{"compound": "GaAlTeS2", "space_group": "Cmc21", "method": "rSCAN", "remark": "doubtful: it includes the strain energy of another functional's geometry", "energy of mixing from GaAlS3 and GaAlTe3 in the Cmc21 structure [meV/atom]": 64.69}